DFT results

GGA-PBEsol run on zinc-blende GaAs (F-43m) finished: compression modulus = 69 GPa; vs experiment: bulk modulus 75.4 GPa (single crystal, 298 K, from single-crystal elastic constants)
MACE-MPA-0 (machine-learned potential) run on Mg10CdPb (No. 189) finished: compression modulus = 37 GPa
PET-OMAD-S (machine-learned potential) run on hcp Zn (P63/mmc) finished: compression modulus = 80 GPa; vs experiment: bulk modulus 69.4 GPa (hcp, polycrystal, 293 K)
Stillinger-Weber (force field) run on ordered ZnTe0.25Se0.75 (No. 215) finished: compression modulus = 72 GPa
PET-OMat-S (machine-learned potential) run on CeCoSn (No. 129) finished: compression modulus = 71 GPa
DFT-LDA run on ScGaAl2O6 (R3) finished: compression modulus = 230 GPa
SevenNet-l3i5 (machine-learned potential) run on SnGe2SiO8 (No. 47) finished: compression modulus = 219 GPa
PET-MAD-S 1.6+D3(BJ) (machine-learned potential) run on ordered AlAs0.25P0.75 (No. 215) finished: compression modulus = 79 GPa